First-principles data

Task: estimate the DFT (r2SCAN) result for Ba2BiNbO6 (Fm-3m).
Answer: magnetic moment 0.00 μB per atom